DFT results

- cubic elemental silver [Fm3̄m, #225], vacancy-trapped nitrogen, vacancies in equilibrium, under 1 bar of N2, if no compound forms: RPBE on rescaled r2SCAN geometries (remark: not checked against measurements; a site further from the vacancy may bind it more) log₁₀ solubility of N (N/host atomic ratio) at 100 °C -57.4, log₁₀ solubility of N (N/host atomic ratio) at 400 °C -33.2, log₁₀ solubility of N (N/host atomic ratio) at 800 °C -21.9